First-principles data

| crystal | space group | functional | result |
|---|---|---|---|
| MnZrF6 | C2/m | r2SCAN with spin–orbit coupling | magnetic anisotropy constant 0.015 MJ/m³ |
| Ni3Pt4Zn | I4/mmm, no. 139 | r2SCAN with spin–orbit coupling | magnetic anisotropy constant -8.04 MJ/m³; magnetic anisotropy energy -1.8 meV per magnetic atom |
| Cu3Ni2Pt3 | Immm, no. 71 | r2SCAN with spin–orbit coupling | magnetic anisotropy constant 0.032 MJ/m³; magnetic anisotropy energy 0.010 meV per magnetic atom |
| Au2Mn2Pd | C2/m, no. 12 | r2SCAN with spin–orbit coupling | magnetic anisotropy constant 0.80 MJ/m³; magnetic anisotropy energy 0.20 meV per magnetic atom |
| Co2NiZr | Cmcm, no. 63 | r2SCAN with spin–orbit coupling | magnetic anisotropy constant 0.19 MJ/m³; magnetic anisotropy energy 0.032 meV per magnetic atom |
| MnPd14Zn | Amm2, no. 38 | r2SCAN with spin–orbit coupling | magnetic anisotropy constant 0.13 MJ/m³; magnetic anisotropy energy 0.19 meV per magnetic atom; magnetic anisotropy field 0.78 T; magnetic hardness parameter 0.98; bound on the energy product 33 kJ/m³ |
| Fe8GaGe2 | Immm | r2SCAN with spin–orbit coupling | magnetic anisotropy constant 0.072 MJ/m³; magnetic anisotropy energy 0.0079 meV per magnetic atom; magnetic anisotropy field 0.11 T; magnetic hardness parameter 0.18; bound on the energy product 134 kJ/m³ |
| Fe2Ni9W | P4/mmm, no. 123 | r2SCAN with spin–orbit coupling | magnetic anisotropy constant -0.96 MJ/m³; magnetic anisotropy energy -0.13 meV per magnetic atom |
| CrIr5Mo2 | Amm2, no. 38 | r2SCAN with spin–orbit coupling | magnetic anisotropy constant 1.01 MJ/m³; magnetic anisotropy energy 0.72 meV per magnetic atom |
| NiCu | Pmmn | r2SCAN with spin–orbit coupling | magnetic anisotropy constant 1.00 MJ/m³; magnetic anisotropy energy 0.14 meV per magnetic atom; magnetic anisotropy field 8.7 T; magnetic hardness parameter 3.87; bound on the energy product 17 kJ/m³ |
| AlCu4Mn | Cmmm, no. 65 | r2SCAN with spin–orbit coupling | magnetic anisotropy constant 0.082 MJ/m³; magnetic anisotropy energy 0.038 meV per magnetic atom |
| AuFe2MnN | P4/mmm, no. 123 | r2SCAN with spin–orbit coupling | magnetic anisotropy constant 2.66 MJ/m³; magnetic anisotropy energy 0.33 meV per magnetic atom; magnetic anisotropy field 3.9 T; magnetic hardness parameter 1.05; bound on the energy product 599 kJ/m³ |
| GdNbO4 (gadolinium niobate) | P2/c, no. 13 | r2SCAN with spin–orbit coupling | magnetic anisotropy constant 0.019 MJ/m³; magnetic anisotropy energy 0.0089 meV per magnetic atom |
| B2F8InMn | P-3m1, no. 164 | r2SCAN with spin–orbit coupling | magnetic anisotropy constant -0.31 MJ/m³; magnetic anisotropy energy -0.37 meV per magnetic atom |
| Fe2Pd8Ta | C2/m, no. 12 | r2SCAN with spin–orbit coupling | magnetic anisotropy constant 0.095 MJ/m³; magnetic anisotropy energy 0.048 meV per magnetic atom; magnetic anisotropy field 0.44 T; magnetic hardness parameter 0.63; bound on the energy product 59 kJ/m³ |
| CoCr2Rh | Pmmm, no. 47 | r2SCAN with spin–orbit coupling | magnetic anisotropy constant 1.01 MJ/m³; magnetic anisotropy energy 0.11 meV per magnetic atom |